{"formula": "MnB4", "sg": "Immm, no. 71", "case": "spins up-up-down", "xc": "BEEF-vdW", "electronic density of states near the Fermi level (within about 0.4 eV) [states/eV per atom]": 0.156, "spin polarisation near the Fermi level [%]": -1.04, "highest spin magnetic moment among all atomic sites [μ_B]": 0.631}